Within r2SCAN meta-GGA, In4Al3P6Sb (space group R3m, rhombohedral) is found to have a mass per unit volume of 4.087 g/cm³, a nearest-neighbor distance averaged over all atoms of 2.453 Å, a lattice parameter a of 4.113 Å, a length of lattice vector c of 70.55 Å and a P-site bond length averaged over the 4 nearest neighbours of 2.500 Å.
Within HSE06 hybrid DFT, ZnSbSe2I (space group C2/m, monoclinic) is found to have a mass per unit volume of 5.779 g/cm³, a nearest-neighbor distance averaged over all atoms of 2.634 Å, a lattice parameter a of 13.34 Å, a b-axis length of 4.002 Å, a length of lattice vector c of 10.16 Å and a β angle of the conventional unit cell of 91.09 deg.
TeSeO4 (space group P-1, triclinic) was studied in rev-vdW-DF2, where its mass per unit volume equals 4.842 g/cm³, its nearest-neighbor distance averaged over all atoms equals 1.809 Å, its lattice parameter a equals 7.726 Å, its b-axis length equals 7.822 Å and its length of lattice vector c equals 7.845 Å. As measured, TeSeO4 (Cc) has a density of 4.927 g/cm³ (X-ray diffraction).
Nb2W2CN2 (space group C2, monoclinic) (C2 ordered phase) was studied in r2SCAN meta-GGA, where its mass per unit volume equals 12.13 g/cm³, its nearest-neighbor distance averaged over all atoms equals 2.140 Å, its lattice parameter a equals 6.134 Å, its b-axis length equals 8.670 Å, its length of lattice vector c equals 6.109 Å and its β angle of the conventional unit cell equals 90.34 deg.
C22H32Te4 (space group P-1, triclinic) was studied in r²SCAN+D3(BJ), where its mass per unit volume equals 2.252 g/cm³, its nearest-neighbor distance averaged over all atoms equals 1.202 Å, its lattice parameter a equals 5.897 Å, its b-axis length equals 6.935 Å, its length of lattice vector c equals 15.90 Å and its Te-site bond length averaged over the 2 nearest neighbours equals 2.099 Å.
Cr2TaNbC4 (space group Cmmm) was studied in r2SCAN meta-GGA, where its mass per unit volume equals 8.512 g/cm³ and its nearest-neighbor distance averaged over all atoms equals 2.165 Å.
Na2ScTiS4 (space group P2/m) was studied in r2SCAN meta-GGA, where its mass per unit volume equals 2.884 g/cm³, its nearest-neighbor distance averaged over all atoms equals 2.606 Å, its lattice parameter a equals 6.376 Å, its b-axis length equals 3.674 Å, its length of lattice vector c equals 6.898 Å and its β angle of the conventional unit cell equals 107.9 deg.
Within HSE06 hybrid DFT, BeZnGe2N4 (space group Aem2, orthorhombic) is found to have a mass per unit volume of 5.570 g/cm³, a nearest-neighbor distance averaged over all atoms of 1.842 Å, a lattice parameter a of 6.196 Å, a b-axis length of 6.174 Å and a length of lattice vector c of 8.593 Å.
Mn3Al (space group P4/mmm, tetragonal) was studied in r2SCAN meta-GGA, where its mass per unit volume equals 7.153 g/cm³, its nearest-neighbor distance averaged over all atoms equals 2.407 Å, its lattice parameter a equals 2.766 Å, its length of lattice vector c equals 5.818 Å and its Mn-site bond length averaged over the 14 nearest neighbours equals 2.588 Å.
Within r2SCAN meta-GGA, Sc2HfZr3Al6 (space group P1) is found to have a mass per unit volume of 5.093 g/cm³, a nearest-neighbor distance averaged over all atoms of 2.966 Å, a lattice parameter a of 7.953 Å, a b-axis length of 7.954 Å and a length of lattice vector c of 8.573 Å.
Sr3Bi2 (tristrontium dibismuthide) (space group P-3m1, trigonal) was studied in r2SCAN meta-GGA, where its mass per unit volume equals 5.533 g/cm³, its nearest-neighbor distance averaged over all atoms equals 3.402 Å, its lattice parameter a equals 5.636 Å, its length of lattice vector c equals 7.428 Å and its shortest interatomic distance involving Bi equals 3.346 Å.
Within rev-vdW-DF2, Al6Te2Se3S (space group P3m1, trigonal) is found to have a mass per unit volume of 3.586 g/cm³, a nearest-neighbor distance averaged over all atoms of 2.515 Å, a lattice parameter a of 3.847 Å, a length of lattice vector c of 24.78 Å and an Al-site bond length averaged over the 4 nearest neighbours of 2.537 Å.
Bi3InSe6 (space group R-3m) (R-3m order with 0% unlike pairs) was studied in r²SCAN+D3(BJ), where its mass per unit volume equals 7.193 g/cm³, its nearest-neighbor distance averaged over all atoms equals 2.849 Å, its lattice parameter a equals 4.091 Å and its length of lattice vector c equals 116.2 Å.
Within DFT (PBEsol), LuPb (space group I41/amd) is found to have a mass per unit volume of 12.33 g/cm³, a nearest-neighbor distance averaged over all atoms of 3.103 Å, a lattice parameter a of 4.389 Å, a length of lattice vector c of 10.69 Å and a Lu-site bond length averaged over the 12 nearest neighbours of 3.340 Å.
Within r2SCAN meta-GGA, AgMnF3 (space group Pm-3m, cubic) (remark: doubtful) is found to have a mass per unit volume of 5.315 g/cm³, a nearest-neighbor distance averaged over all atoms of 2.217 Å and a Mn-site bond length averaged over the 6 nearest neighbours of 2.048 Å.
InGeBi (space group Cm, monoclinic) was studied in DFT (PBEsol), where its mass per unit volume equals 8.553 g/cm³, its nearest-neighbor distance averaged over all atoms equals 2.843 Å, its lattice parameter a equals 6.532 Å, its b-axis length equals 5.784 Å, its length of lattice vector c equals 8.403 Å and its β angle of the conventional unit cell equals 104.1 deg.